Computed values

We ran DFT (PBEsol) on LaRu3SiGe [P63/mmc] (remark: doubtful: the cell and its end members may not have kept one structure) and found that its energy of mixing from LaRu3Ge2 and LaRu3Si2 in the P6/mmm structure is 7.570 meV/atom. We ran PET-OMAD-S (machine-learned potential) on La2Ru6Si3Ge [P-6m2] (remark: doubtful: the cell and its end members may not have kept one structure) and found that its energy of mixing from LaRu3Ge2 and LaRu3Si2 in the P6/mmm structure is 1.396 meV/atom.